DFT results

Cl6 K1 Re1 Tl1 (P-31c, no. 163) | r2SCAN+rVV10 shifted to the HSE06 gap | refractive index at long wavelengths: 1.88 | electronic permittivity: 3.55 | refractive index at 589 nm: 1.96 | birefringence at long wavelengths: 0.017 | birefringence at 589 nm: 0.009 | Abbe number: 14